NiInF6 in P-1 (element: Li) was studied in r2SCAN+U, where its mean potential for lithium intercalation equals 5.91 V and its Li intercalation capacity equals 91 mAh/g.

Within r2SCAN+U, MoO(P2O7) in P1, #1 (element: Li) is found to have a mean potential for lithium intercalation of 4.15 V and a Li intercalation capacity of 92 mAh/g.

Within r2SCAN+rVV10, Li4PrZnSb3 in R3m, #160 (element: Li) is found to have a mean potential for lithium intercalation of 0.32 V.

Ca2FeNbO6 in R3, #146 (element: Li) was studied in r2SCAN+U, where its mean potential for lithium intercalation equals 1.79 V.